DFT results

When a (103̄) slab of RuHg₁₀PbSe₄S₈ [P1] is calculated with r2SCAN+rVV10 (remark: may be polar), the surface energy is 0.44 J/m2.

When a (001) slab of RuTi₂Mg₂ [I4/mmm] is calculated with r2SCAN, the surface energy is 0.70 J/m2.

When a (112) slab of Al₈F₂₅ [P4̄2m] is calculated with r2SCAN (remark: may be polar), the surface energy is 0.92 J/m2.

When a (013) slab of GeSi [Pnma] is calculated with r2SCAN+rVV10, the surface energy is 1.37 J/m2.